First-principles data

Q: What does PBEsol give for a neutral Co$_{i}$ center in Co1 Ni1 Si4 (No. 59) (24-atom cell)?
A: The largest shift of a host atom is 0.113 Å.